According to RPBE, Ru<sub>4</sub>NbTaSc<sub>2</sub>Si<sub>4</sub> (Pm) (remark: doubtful: it includes the strain energy of another functional's geometry) has an energy of mixing ΔE<sub>mix</sub> (reference states: ScTaRu<sub>2</sub>Si<sub>2</sub> and ScNbRu<sub>2</sub>Si<sub>2</sub>, both in space group Pmn21) of -0.166 meV/atom.